Calculated properties

| Crystal | Symmetry | Functional | Result |
|---|---|---|---|
| Pm(SO4)F | Pnma, no. 62 | r2SCAN shifted to the HSE06 gap | refractive index at 589 nm (along a) 1.64; refractive index at 589 nm (along b) 1.61; refractive index at 589 nm (along c) 1.65 |
| Sr4ZrN4 | P-1, no. 2 | r2SCAN shifted to the HSE06 gap | refractive index at 589 nm (at 32° from a) 2.52; refractive index at 589 nm (at 58° from a) 2.55; refractive index at 589 nm (at 43° from b) 2.64 |
| C17H13FN2OS | P-1 | r2SCAN+rVV10 shifted to the HSE06 gap | refractive index at 589 nm (at 55° from c) 1.72; refractive index at 589 nm (at 36° from a) 2.09; refractive index at 589 nm (at 47° from c) 2.55 |
| BaPuCl6 | R-3 | r2SCAN+rVV10 shifted to the HSE06 gap | refractive index at 589 nm (across c) 1.80; refractive index at 589 nm (along c) 1.84 |
| Na2IrTeO6 | R3, no. 146 | r2SCAN shifted to the HSE06 gap | refractive index at 589 nm (across c) 2.24; refractive index at 589 nm (along c) 1.82 |
| YTiNbO6 | P21/c | r2SCAN shifted to the HSE06 gap | refractive index at 589 nm (at 20° from c) 2.16; refractive index at 589 nm (at 19° from a) 2.21; refractive index at 589 nm (along b) 2.29 |
| SrNdCuSe3 | Cmcm, no. 63 | r2SCAN+rVV10 shifted to the HSE06 gap | refractive index at 589 nm (along a) 2.89; refractive index at 589 nm (along b) 2.80; refractive index at 589 nm (along c) 2.87 |
| C28H34CoN4O12 | P-1, no. 2 | r2SCAN+rVV10 shifted to the HSE06 gap | refractive index at 589 nm (at 23° from c) 1.60; refractive index at 589 nm (at 10° from a) 1.67; refractive index at 589 nm (at 37° from b) 1.87 |
| LaAgTe2 | P21/c | r2SCAN+rVV10 shifted to the HSE06 gap | refractive index at 589 nm (at 18° from a) 3.73; refractive index at 589 nm (along b) 4.01; refractive index at 589 nm (at 12° from c) 4.05 |
| KCaAsO4·8H2O | Amm2, no. 38 | r2SCAN+rVV10 shifted to the HSE06 gap | refractive index at 589 nm (along a) 1.53; refractive index at 589 nm (along b) 1.52; refractive index at 589 nm (along c) 1.51 |
| Cu2BeGeTe4 | I-4, no. 82 | r2SCAN+rVV10 shifted to the HSE06 gap | refractive index at 589 nm (across c) 2.97; refractive index at 589 nm (along c) 2.89 |
| Cs5Au4I | P4/mmm | r2SCAN shifted to the HSE06 gap | refractive index at 589 nm (across c) 2.64; refractive index at 589 nm (along c) 2.60 |
| WNBr3 | P-1, no. 2 | r2SCAN+rVV10 shifted to the HSE06 gap | refractive index at 589 nm (at 27° from a) 2.86; refractive index at 589 nm (at 41° from c) 3.02; refractive index at 589 nm (at 4° from b) 3.22 |
| SiP2O7 | P63/m | r2SCAN shifted to the HSE06 gap | refractive index at 589 nm (across c) 1.59; refractive index at 589 nm (along c) 1.57 |
| PbCd2Cl6 | P-31m, no. 162 | r2SCAN shifted to the HSE06 gap with spin–orbit coupling | refractive index at 589 nm (across c) 2.02; refractive index at 589 nm (along c) 2.00 |
| Cs2UBr5Cl | I4mm, no. 107 | r2SCAN+U shifted to the HSE06 gap | refractive index at 589 nm (across c) 1.80; refractive index at 589 nm (along c) 1.79 |